With rev-vdW-DF2, we obtain for NH<sub>3</sub> adsorbed on Mo(321) already carrying 3.6 N(CH<sub>3</sub>)<sub>2</sub> adsorbates per square nanometre (1.11 nm² of surface per periodic cell) a nearest surface Mo distance from adsorbate N of 2.31 Å and a longest N–H bond in the adsorbed species of 1.03 Å.